Simulation summary

Q: What does r²SCAN give for a Zn atom (bonded to 4 O; 2.86 Å from the defect) at interstitial H (charge +1; as a hydroxyl; nearest metals Zn at 2.3 Å, Zn at 2.3 Å, Zn at 2.4 Å, Zn at 2.6 Å and Zn at 2.9 Å) in amorphous Ga-Zn oxide (Ga:Zn = 1:5) (remark: not checked against measurements; a learned potential made the glass; without the cell's charged background, about 0.2 eV higher per unit of positive charge; with the core hole its sign may differ)?
A: The initial-state contribution to the Zn 1s binding energy shift from the average over Zn atoms in the defect-free film is -0.22 eV and the initial-state Zn 1s core-level binding energy shift relative to the same atom in the defect-free structure is 0.21 eV.

Q: What does r²SCAN give for a Zn atom (bonded to 4 O; 3.77 Å from the defect) at an O vacancy holding two H (charge 0; as two H on metals; the missing O was bonded to 4 Zn; nearest metals Zn at 1.6 Å, Zn at 1.8 Å, Zn at 2.3 Å, Zn at 2.6 Å and Zn at 3.4 Å) in a-GaZnO (Ga:Zn = 1:2) (remark: not checked against measurements; a learned potential made the glass; with the core hole its sign may differ)?
A: The initial-state contribution to the Zn 1s binding energy shift from the average over Zn atoms in the defect-free film is 0.22 eV and the initial-state Zn 1s core-level binding energy shift relative to the same atom in the defect-free structure is -0.04 eV.